{"formula": "Ru3Al2Si", "sg": "Cmmm", "case": "+4.5% biaxial strain in the (100) plane", "xc": "r²SCAN", "lattice constant a [Å]": 4.053, "b-axis lattice constant [Å]": 13.08, "c-axis lattice parameter [Å]": 3.085, "calculated density [g/cc]": 7.825, "average nearest-neighbor distance [Å]": 2.550, "shortest bond length from Si to its first coordination sphere [Å]": 2.547}
{"formula": "LaNd2SnO", "sg": "P4/mmm", "case": "-1% biaxial strain in the (001) plane", "xc": "HISS", "remark": "doubtful: the cells may be in different spin or electronic states, so their differences needn't come from the stated change", "net magnetic moment μ [Bohr magnetons per atom]": 1.37}